Compound, Functional, Remark, Energy change on adsorbing an isolated atom on the surface (negative if bound) [eV]
single Co adatom on the Cu(111) surface alloy with 25 at.% Mo in the outermost layer, r2SCAN+rVV10, this method missed its lab check on metal adatoms; functionals disagree on its spin; the added element's arrangement is assumed, -3.447
isolated Ni adatom on monolayer WS2 under 3% biaxial tensile strain, HSE06+D3(BJ)//r2SCAN+rVV10, the same calculation in r2SCAN+rVV10 missed its lab check on metal adatoms; D3's coefficients switch near this geometry, -2.294